Computed values

Task: estimate the LDA on r²SCAN+rVV10 geometries result for the short-circuited Zr/wz-AlN/Zr heterostructure with all layers (0001)-oriented (8 cation planes thick, hcp Zr strained to fit the film, single domain) (remark: the same calculation in HSE06 missed its lab check; an electrode reconstructed; an interface reacted).
Answer: electron barrier height for polarization directed away from the interface 1.86 eV, Φn (P pointing toward the interface) 2.30 eV, hole injection barrier at the electrode from which the polarization points away 2.47 eV and hole SBH at the interface on the head side of the polarization vector 2.03 eV

Q: What does PBEsol on r²SCAN+rVV10 geometries give for a polar o-phase (Pca21) Hf0.5Zr0.5O2 (001) layer between two grounded W (001) contacts (8 cation layers thick, ordered alloy, bcc W strained to match the film, abrupt interfaces, single domain, polarization referenced to cubic fluorite) (remark: the same calculation in HSE06 missed its lab check; the electrode is strained by up to 5.2%)?
A: The electron barrier height for polarization directed away from the interface is 1.18 eV, the Φn (P pointing toward the interface) is 1.37 eV, the hole injection barrier at the electrode from which the polarization points away is 2.85 eV and the hole SBH at the interface on the head side of the polarization vector is 2.66 eV.

Task: estimate the TASK on r²SCAN+rVV10 geometries result for a P4mm BaTiO3(001) slab between two RuO2-terminated SrRuO3(001) electrodes held at the same potential (17 cation planes thick, ending in BaO, cubic perovskite SrRuO3 strained to fit the film, abrupt single-domain model, with Pb in place of all the outermost cations at its top interface, polarized away from the top interface) (remark: the same calculation in HSE06 missed its lab check; a band edge is near the Fermi level in r2SCAN+rVV10, so carriers may spill into the film).
Answer: electron barrier height for polarization directed away from the interface 1.14 eV, Φn (P pointing toward the interface) 0.37 eV, hole injection barrier at the electrode from which the polarization points away 1.46 eV and hole SBH at the interface on the head side of the polarization vector 2.23 eV

Task: estimate the RPBE on r²SCAN+rVV10 geometries result for a wurtzite Zn0.67Mg0.33O(0001) film sandwiched between Ta-terminated TaN(111) electrodes under short-circuit conditions (film thickness 8 cation layers, ordered zigzag chains of the minor cation, B1-TaN constrained to the film's in-plane lattice, one domain) (remark: the same calculation in HSE06 missed its lab check; an interface reacted; carriers spilled into the film in r2SCAN+rVV10, so barriers and fields reflect a pinned band edge, not the interface).
Answer: electron barrier height for polarization directed away from the interface -0.08 eV, Φn (P pointing toward the interface) -0.50 eV, hole injection barrier at the electrode from which the polarization points away 1.91 eV and hole SBH at the interface on the head side of the polarization vector 2.34 eV

Q: What does HSE06 band edges on the r²SCAN+rVV10 line-up give for a metal-ferroelectric-metal stack of (111)-oriented Pca2_1 ZrO2 and V-terminated VN(111) at zero bias (tFE = 6 cation layers, B1-VN strained to the FE lattice, abrupt monodomain model, P vs. cubic fluorite) (remark: this method missed its lab check; the electrode is strained by up to 6.5%; an electrode reconstructed; the film became distorted at an interface)?
A: The electron barrier height for polarization directed away from the interface is 1.12 eV, the Φn (P pointing toward the interface) is 1.43 eV, the hole injection barrier at the electrode from which the polarization points away is 4.39 eV and the hole SBH at the interface on the head side of the polarization vector is 4.08 eV.

Task: estimate the PBEsol with a finer k-mesh on r²SCAN+rVV10 geometries result for a wurtzite GaN(0001) film sandwiched between C-terminated TaC(111) electrodes under short-circuit conditions (thickness 8 cation planes, NaCl-type TaC strained to the film, monodomain) (remark: the same calculation in HSE06 missed its lab check; an interface reacted; in GaN, electron barriers came out too high and hole barriers too low).
Answer: electron barrier height for polarization directed away from the interface 0.49 eV, Φn (P pointing toward the interface) 1.25 eV, hole injection barrier at the electrode from which the polarization points away 1.41 eV and hole SBH at the interface on the head side of the polarization vector 0.66 eV

Task: estimate the HSE06 band edges on the r²SCAN+rVV10 line-up result for a short-circuited metal-insulator-metal stack (metal: Pt(111), insulator: wurtzite Al0.67Sc0.33N(0001)) (film: 6 cation layers, single domain, alloy ordering: zigzag minority-cation chains, electrodes: FCC Pt strained to film, interfaces: abrupt) (remark: this method missed its lab check; the film is so thin that its interfaces distort its middle).
Answer: electron barrier height for polarization directed away from the interface 2.32 eV, Φn (P pointing toward the interface) 2.53 eV, hole injection barrier at the electrode from which the polarization points away 1.94 eV and hole SBH at the interface on the head side of the polarization vector 1.73 eV

Q: What does PBEsol on r²SCAN+rVV10 geometries give for the short-circuited Ru/wz-AlN/Ru heterostructure with all layers (0001)-oriented (12 cation planes thick, hcp Ru strained to fit the film, abrupt single-domain model) (remark: the same calculation in HSE06 missed its lab check; sensitive to the k-mesh)?
A: The electron barrier height for polarization directed away from the interface is 2.53 eV, the Φn (P pointing toward the interface) is 2.72 eV, the hole injection barrier at the electrode from which the polarization points away is 1.70 eV and the hole SBH at the interface on the head side of the polarization vector is 1.51 eV.